| formula | symmetry | functional | result |
|---|---|---|---|
| monoclinic BaAmF₅ | C2/c | r²SCAN shifted to the HSE06 gap | long-wavelength refractive index 1.56; ε∞ 2.44; real part of the complex refractive index at 589 nm 1.57; zero-frequency electronic birefringence Δn(0) 0.016; birefringence at 589 nm 0.017; Abbe no. 80 |
| triclinic SrVO₃ | P1̄ | r²SCAN+U shifted to the HSE06 gap | long-wavelength refractive index 1.93; ε∞ 3.72; real part of the complex refractive index at 589 nm 1.98; zero-frequency electronic birefringence Δn(0) 0.161; birefringence at 589 nm 0.178; Abbe no. 27 |
| orthorhombic K₄TlBr₅ | Immm | r²SCAN+rVV10 shifted to the HSE06 gap | long-wavelength refractive index 1.74; ε∞ 3.03; real part of the complex refractive index at 589 nm 1.78; zero-frequency electronic birefringence Δn(0) 0.027; birefringence at 589 nm 0.038; Abbe no. 24 |
| monoclinic KFeIrO₆ | C2 | r²SCAN+U shifted to the HSE06 gap | long-wavelength refractive index 2.56; ε∞ 6.55; real part of the complex refractive index at 589 nm 2.84; zero-frequency electronic birefringence Δn(0) 0.617; birefringence at 589 nm 1.407; photon energy at which the direct absorption coefficient reaches 1 μm⁻¹ 1.77 eV |